According to transition-state theory on HSE06-D3(BJ)//r²SCAN+rVV10, H2O adsorbed on a full inhibitor layer of butylphosphonic acid (bound by BuPO3H2 + OH* → PC4H10O3* + H2O; 1.4 per nm²) on native oxide of tungsten, modeled as amorphous WO₃ with 4.1 OH per nm² (1.46 nm² cell, gas at 10 Pa) (remark: r2SCAN+rVV10 missed its lab check on layers' densities and losses; one patch of a glass that a learned potential made) has a log10 of the fractional coverage of physisorbed or chemisorbed intact molecules in equilibrium with the gas at 250 °C, not counting reactions of -6.8.
At the rev-vdW-DF2//r²SCAN+rVV10 level, the reaction MoO2Cl2 → MoO2Cl* + Cl* at a full inhibitor layer of butanethiol (bound by BuSH → C4H9S* + ½ H2; 6.1 per nm²), less one molecule per cell, on bare W(110) surface (1.48 nm² cell) (remark: not checked against measurements; the inhibitors move aside, over an unknown barrier; the reference layer relaxed to a lower form; the top may be a constrained point on the way into the layer) shows a transition-state level, with the zero of energy at the separated reactants of -0.64 eV.
At the transition-state theory on r²SCAN+rVV10 level, the reaction PhPO3H2 → C6H6O3P* + H* (by O-H scission, opening one of the surface's Si-O bonds; PhPO3H2 = phenylphosphonic acid) on methylated amorphous SiO₂ as a model for SiOCH, with 2.8 Si–CH₃ nm⁻² and 1.4 OH nm⁻² (1.45 nm² cell, gas at 10 Pa) (remark: this method missed its lab check on sticking probabilities; a lower path may exist; one patch of a glass that a learned potential made; the slab may have a lower form; with estimated vibrations) shows a log10 of the forward prefactor in s⁻¹ at 250 °C, with the adsorbed state as the initial state of 12.4 and a log k (base 10, k in s⁻¹) for the surface reaction from the adsorbed state at 250 °C of -4.4.
According to transition-state theory on HSE06-D3(BJ)//r²SCAN+rVV10, the reaction N-H* + Ru(EtCp)(NC4H4) → N-Ru(EtCp)* + pyrrole (Ru(EtCp)(NC4H4) = (ethylcyclopentadienyl)(pyrrolyl)ruthenium) on a-Si₃N₄ with an areal density of 4.3 per nm² for NH₂ and 4.3 per nm² for NH (1.16 nm² cell, gas at 10 Pa) (remark: r2SCAN+rVV10 missed its lab check on sticking probabilities; an upper limit; its edge-sharing tetrahedra may be unusually reactive; one patch of a glass that a learned potential made; the slab has a lower form) has a log10 of the net rate per site in s⁻¹ at 150 °C, ignoring competing reactions of -4.9, a log10 of the net rate per site in s⁻¹ at 250 °C, ignoring competing reactions of -4.3, a log10 of the net rate per site in s⁻¹ at 350 °C, ignoring competing reactions of -3.8 and a log10 of the net rate per site in s⁻¹ at 450 °C, ignoring competing reactions of -3.5.
At the transition-state theory on rev-vdW-DF2//r²SCAN+rVV10 level, the reaction [C4H9S]* + Hf(OiPr)4 → OiPr* + [C4H9S]Hf(OiPr)3 (Hf(OiPr)4 = tetraisopropoxohafnium) at a full inhibitor layer of butanethiol (bound by BuSH → C4H9S* + ½ H2; 6.1 per nm²), less one molecule per cell, on bare Cu(111) surface (1.48 nm² cell, gas at 10 Pa) (remark: not checked against measurements; a higher saddle may lie on the way; a surface atom is drawn up, over an unknown barrier; an inhibitor lifts off the surface, over an unknown barrier; from a constrained structure, not a true saddle; the true top may be higher; with estimated vibrations) shows a log k (base 10, k in s⁻¹) for the surface reaction from the adsorbed state at 250 °C of -13.9.
At the transition-state theory on r²SCAN+rVV10 level, MoOF4 adsorbed on a full inhibitor layer of acetylacetone (enol) (bound by Hacac + OH* → C5H7O2* + H2O; 3.6 per nm²), less one molecule per cell, on a-Al₂O₃ slab with 7.2 surface OH per nm² (1.11 nm² cell, gas at 10 Pa) (remark: not checked against measurements; one patch of a glass that a learned potential made; the slab has a lower form; with estimated vibrations) shows a log10 of the fractional coverage of physisorbed or chemisorbed intact molecules in equilibrium with the gas at 400 °C, not counting reactions of -4.4.
According to transition-state theory on rev-vdW-DF2//r²SCAN+rVV10, the reaction [C2H5S]* + Mo(CO)6 → [C2H5S]Mo(CO)5* + CO at a full inhibitor layer of diethyl sulfide (bound by Et2S → C2H5S* + C2H5*; 2.6 per nm²) on bare Mo(110) surface (1.54 nm² cell, gas at 10 Pa) (remark: not checked against measurements; with estimated vibrations) has an Ea,des of the gaseous product at 250 °C (Arrhenius) of 0.89 eV and a log10 of the first-order rate constant for desorption of the gaseous product in s⁻¹ at 250 °C of 10.4.
At the optB88-vdW//r²SCAN+rVV10 level, the reaction [C6H17N2Si]* + HfCp2Me2 → Me* + [C6H17N2Si]Hf(C5H5)2Me* (HfCp2Me2 = bis(cyclopentadienyl)dimethylhafnium) at a full inhibitor layer of bis(dimethylamino)dimethylsilane (bound by SiMe2(NMe2)2 → SiC6H17N2* + ½ H2; 1.9 per nm²) on bare Ru(0001) (1.57 nm² cell) (remark: not checked against measurements) shows a ΔE_rxn (separated reactants → adsorbed products) of 0.19 eV.